ZrIrIn (space group #189) by r²SCAN+rVV10 => bulk modulus 166 GPa